1. hydroxylated alpha-Al2O3 (0001) surface with 15.3 bridging OH groups per square nanometre, reaction O-H* + O-SiH(NMe2)2* → (O)2SiH(NMe2)* + HNMe2 (later ligand exchange; following O-H* + SiH(NMe2)3 → O-SiH(NMe2)2* + HNMe2; the grafted Si is bonded to one O of the surface), 1.37 nm² cell: HSE06-D3(BJ)//r²SCAN+rVV10 (remark: not checked against measurements; other bonds change too; the by-product is still bonded) reaction energy (to the adsorbed products, before desorption) 0.18 eV, desorption energy of the gaseous product 0.41 eV
2. amorphous InGaO_x (In/Ga = 1/2), 15 non-hydroxyl O atoms (those within 4 Å of the defect) at interstitial H (charge +1; as a hydroxyl; nearest metals Ga at 2.4 Å, In at 2.8 Å, Ga at 2.8 Å, In at 3.0 Å and Ga at 3.1 Å): DFT-r2SCAN (remark: not checked against measurements; a learned potential made the glass; without the cell's charged background, about 0.2 eV higher per unit of positive charge) mean initial-state O 1s binding-energy shift (relative to the same atoms without the defect) 0.09 eV
3. reaction SiH3Cl* → SiH3* + Cl* on Si-terminated CoSi2(111) precovered with 2.7 Me-amd per nm², 1.49 nm² cell, Me-amd: N,N'-dimethylacetamidinate: harmonic transition-state theory on r²SCAN+rVV10//rev-vdW-DF2 (remark: the same calculation in rev-vdW-DF2 missed its lab check on clean surfaces' barriers; the layer has a lower arrangement that the search missed; the saddle is mainly another motion than the bond's breaking) log10 of the forward rate constant in s⁻¹ (200 °C) 3.1, log10 of the forward rate constant in s⁻¹ (300 °C) 4.6, log10 of the forward rate constant in s⁻¹ (400 °C) 5.6
4. BiSbTe3 [P2/m, no. 10], B_i, an ordered alloy: DD-RSH-CAM distance from the B atom to its nearest neighbour, Sb (charge +3) 2.27 Å, distance from the B atom to its nearest neighbour, Te (charge +1) 2.29 Å
5. reaction MoBr4* → MoBr3* + Br* on Si-terminated Mo3Si(110) precovered with 7.4 Br per nm², 1.35 nm² cell: optB88-vdW//rev-vdW-DF2 (remark: the same calculation in rev-vdW-DF2 missed its lab check on clean surfaces' barriers; it binds differently on the clean surface) energy of the transition state less that on the clean surface, both relative to the gas 5.17 eV
6. α-cristobalite SiO2(101) with 4.9 single silanols per nm², band of the antisymmetric N-C stretch of CH3 bonded to N (mixed with the rock of CH3 bonded to N; the lower in wavenumber of 2 such; one mode per cell) at the reacting site after the step O-H* + HfCp(NMe2)3 → O-Hf(C5H5)(NMe2)2* + HNMe2, 1.6 nm² cell: DFT-PBEsol (remark: not checked against measurements; the product may have lower forms) infrared intensity (per cell, field normal to the surface) 0.4 km/mol
7. InGaZnO4 (R3m) with Br on 1.56% of the O sites (7.7×10²⁰ cm⁻³), crystal with Ga and Zn in separate layers, periodic array of neutral dopants, site beside 1 Ga and 3 Zn, at the undoped r2SCAN lattice, site symmetry 3m: DFT-r2SCAN (remark: not checked against measurements) mean nearest-neighbor distance of Br 2.475 Å, shortest nearest-neighbor distance of Br 2.440 Å, longest nearest-neighbor distance of Br 2.581 Å, displacement of Br from the lattice site 0.33 Å, mean nearest-neighbor distance of the replaced atom in the undoped host 1.988 Å
8. Pt/Ag(100), single adatom at a close-packed step: transition-state theory on r²SCAN+rVV10 (remark: this method missed its lab check on barriers; the adatom is metastable, as it's lower once it enters or rearranges the surface) rate per path of hopping on the terrace (25 °C) 7.4e-07 s⁻¹, rate per path of hopping on the terrace (100 °C) 0.0039 s⁻¹, rate per path of hopping on the terrace (250 °C) 67 s⁻¹, rate per path of hopping on the terrace (400 °C) 15000 s⁻¹
9. SiC [P63mc], Ni on Si's site at the Si core of the Frank partial of vacancy type, 4H polytype, Burgers vector 1/4[0001], line along ⟨11-20⟩, fault plane (0001), lowest core structure found, one defect per 12.3 Å of line: DFT-r2SCAN distance from Ni to its nearest atom (at the core, charge -1) 2.02 Å, Löwdin charge of Ni (at the core, charge -1) 0.83 e, Hirshfeld moment of Ni (at the core, charge -1) 0.78 μB, distance of its best site from the core's centre (charge -1) 2.2 Å, excess Voronoi volume of its best site in the clean core (charge -1) 13.7 %
10. Si-doped AlAs (F-43m, 6.25% of As sites substituted, 1.4×10²¹ cm⁻³), periodic array of neutral dopants, at the undoped r2SCAN lattice, no spin-orbit coupling: TASK on r²SCAN geometries (remark: not checked against measurements) Fermi level below the valence band edge (undoped host with as many holes in jellium) 0.231 eV
11. Al3Sc [Pm-3m, no. 221], vacancy-mediated migration of zirconium, starting from Zr on Al's site and a vacancy of Al, whose lowest pair has Zr moved to Sc's site: optB86b-vdW on r²SCAN geometries (remark: not checked against measurements; an upper bound; activation energies built on it missed their lab check) migration barrier (in all three dimensions) 1.48 eV, top of the highest hop in which the guest moves (above the lowest guest-vacancy pair) 0.86 eV
12. aqueous cleavage of the Si-Ge bond of SiH2-Ge on an edge of a ten-atom cage cut from silicon and capped with H, as on a (100) face, with Si elsewhere (a cluster model of SiGe) by HF, 3 further explicit waters, etchant at 1 mol/L, associative path: ωB97M-V/C-PCM//B3LYP-D4 (remark: this method missed its lab check; rough, as its top isn't a saddle; ωB97M-V's barriers for Ge and SiGe are far above those from measured etch rates) Gibbs energy barrier at 25 °C (largest rise from the reactants or any minimum reached first) 112.1 kJ/mol, log10 of the Eyring rate per bond in s⁻¹ (25 °C, 1 mol/L of etchant) -6.8
13. gas-phase protolysis MnCp2 + HCl → MnCpCl + CpH: PW6B95-D3(BJ)//ωB97X-D3(BJ) (remark: the same calculation in ωB97M-V missed its lab check on transition metals' reaction enthalpies; a ground state's spin is unsure) reaction enthalpy at 298 K -47.6 kJ/mol
14. Hf at the Cu(111)/TiN(111) coincidence interface with Ti-terminated TiN, substituting on the most open Cu site, one solute atom per 0.66 nm², matched at 4:3 surface cells, rotated by 30°, TiN strained by -2.4% and -2.4%: DFT-r2SCAN (remark: not checked against measurements; an idealized interface, with no sites tried inside the TiN) segregation energy from a substitutional site in bulk Cu (negative if bound) -0.05 eV
15. gaseous YCl2(NEt2), name: dichloro(diethylamido)yttrium: binary-encounter-Bethe (BEB) theory on G0W0 levels//ωB97X-D3(BJ) (remark: not checked against measurements) total electron-impact ionization cross section at 70 eV 25.5 Å², total electron-impact ionization cross section at 100 eV 24.6 Å², total electron-impact ionization cross section at 200 eV 19.2 Å², total electron-impact ionization cross section at 500 eV 11.1 Å², total electron-impact ionization cross section at 1000 eV 6.69 Å²
16. monoclinic HfO2 [P2_1/c, no. 14], nearest-neighbor Nb_Hf–H_i pair, charge +1, spin 1/2, about C1 symmetry, nucleus: Nb with 7 O at 2.05 to 2.20 Å and 1 H at 2.33 Å, part of the defect and with the most spin: r²SCAN on HSE06 geometries (remark: transition-metal guests' couplings missed their lab check; the orbital term is left out, and may be large; in a test radical the isotropic part was over 25% off the all-electron value) axial ⁹³Nb hyperfine coupling b (A∥ = a + 2b) -91.4 MHz